Calculated properties

| Formula | Space group | Functional | Formation energy per atom [eV/atom] |
|---|---|---|---|
| InGa<sub>2</sub>BAs<sub>4</sub> | R3m | DFT-r2SCAN | -0.1 |
| Pt<sub>2</sub>Ga | P6<sub>3</sub>/mmc | r2SCAN+SOC | -0.5 |
| ZnHg<sub>3</sub>STe<sub>3</sub> | Pmm2 | DFT-r2SCAN | -0.3 |
| TaMoN<sub>2</sub> | Pmma | DFT-r2SCAN | -0.8 |